{"compound": "amorphous In-Zn oxide (In:Zn = 5:1)", "system": "In atom (bonded to 5 O; to 6 O without the defect; 2.68 Å from the defect) at an O vacancy (charge +2; the missing O was bonded to 4 In; nearest metals In at 2.4 Å, In at 2.4 Å, In at 2.6 Å, In at 2.7 Å and In at 3.6 Å)", "method": "r²SCAN", "remark": "not checked against measurements; a learned potential made the glass; without the cell's charged background, about 0.2 eV higher per unit of positive charge; with the core hole its sign may differ", "initial-state In 1s binding-energy shift (relative to its element's mean in the defect-free film) [eV]": 0.41, "initial-state In 1s binding-energy shift (relative to the same atom without the defect) [eV]": -0.07}